crystal  space group  theory  cell volume per atom [A^3/atom]
monoclinic PtPdNi2Si4  Pm  DFT (PBEsol)  13